Simulation summary

| Compound | Case | Theory | Remark | Log10 of the Eyring rate per bond in s⁻¹ (80 °C, 1 mol/L of preassociated etchant) |
|---|---|---|---|---|
| the aqueous cleavage of the Si-Si bond of SiH2(SiH3)-SiH3 (a cluster model of silicon) by OH⁻ with N(CH3)4⁺ | 3 further explicit waters, etchant at 1 mol/L, its parts already together, associative path | ωB97M-V/C-PCM//B3LYP-D4 | this method missed its lab check; the change with temperature is unreliable | 5.6 |